compound, space group, method, remark, formation enthalpy [eV per atom]
Ti3Rh2Ag, P4/mmm, rev-vdW-DF2, -, -0.47
Pt₇Cu, No. 225, optB86b-vdW, -, -0.07
Pd₉AlIn₂, No. 71, AM05, doubtful: it includes the strain energy of another functional's geometry, -0.51
MgIn₄As₄Se, No. 160, vdW-DF3-opt2, doubtful: it includes the strain energy of another functional's geometry, -0.39